compound & space group & system & experiment & theory & remark & result \\
\hline
BaCa4Te5 & C2/m & - & - & MACE-MPA-0 (machine-learned potential) & - & bulk modulus 34 GPa \\
Ni2Ge & P63/mmc & +1% biaxial strain in the (11-20) plane, other dimensions held & - & HSE06 hybrid DFT & - & lowest optical phonon at the zone centre (negative if imaginary) 95.58 cm⁻¹ \\
Cs3Li3P2 & R-3m & using the Cs3Li3As2 cell parameters & - & HSE06 hybrid DFT & - & calculated smallest direct gap 2.130 eV \\
B2NP & P3m1 & (10-10) plane strained biaxially by +3% & - & r2SCAN meta-GGA & without LO-TO splitting & highest zone-center phonon frequency 919 cm-1 \\
RbTlCuAuI4 & C2 & - & - & HSE12s & - & calculated band gap 3.81 eV \\
Na2CaSnSTe3 & Cm & +3% biaxial strain in the (100) plane, other dimensions held & - & DFT (PBEsol) & without LO-TO splitting & highest zone-center phonon frequency 300 cm-1 \\
Ag2ZnSiS2Se2 & Fmm2 & using the Ag2ZnGeS2Se2 cell parameters & - & EV93 & - & calculated smallest direct gap 1.198 eV \\
In2AsN & P4/mmm & - & - & r2SCAN meta-GGA & - & density of states within about 0.2 eV of the Fermi level 0.432 states/eV per atom; mean Fermi velocity 5.057 10⁵ m/s \\
SrCa2LaNi & P4/mmm & (100) plane strained biaxially by -1.5% & - & SevenNet-l3i5 (machine-learned potential) & without LO-TO splitting & highest zone-center phonon frequency 202 cm-1 \\
B4PAsSb2 & I-42m & (001) plane strained biaxially by -1.5% & - & r2SCAN meta-GGA & - & lattice constant a 4.872 Å; lattice constant c 10.05 Å; density 5.466 g/cm³; mean distance to the nearest neighbour 2.061 Å; shortest distance from Sb to its first shell of neighbours 2.219 Å; longest distance from Sb to its first shell of neighbours 2.219 Å \\
Hg2GaAl & C2/m & using the Zn2GaAl cell parameters & - & r2SCAN meta-GGA & without LO-TO splitting & highest zone-center phonon frequency 304 cm-1 \\
zincblende GaN & F-43m & (110) plane strained biaxially by +1% & unstrained GaN (zincblende, F-43m): band gap = 3.3 eV (0 K, direct) & PBEsol+D3(BJ) & - & calculated smallest direct gap 1.446 eV \\
Au3Hg2 & I4/mmm & - & - & HSE06 hybrid DFT & - & lowest optical phonon at the zone centre (negative if imaginary) 26.00 cm⁻¹ \\
InFeB2O6 & R-3 & +2% [11-20] uniaxial strain & - & MACE-MPA-0 (machine-learned potential) & not the ground state; without LO-TO splitting & highest zone-center phonon frequency 1130 cm-1 \\
CoPd3 & P4/mmm & (001) plane strained biaxially by +2% & unstrained CoPd3 (phase not stated): ordered moment = 1.92 μB (for Co, neutron diffraction) & DFT (PBEsol) & - & density of states within about 0.2 eV of the Fermi level 1.067 states/eV per atom; mean Fermi velocity 3.297 10⁵ m/s; spin polarisation near the Fermi level -58.37 %; largest spin moment on one atom 2.101 μB; mean in-plane stress, positive in tension 3.739 GPa \\
In4AlAs3Sb2 & R3m & (0001) plane strained biaxially by +1.5% & - & DFT (PBEsol) & - & volume 30.2 Å³/atom \\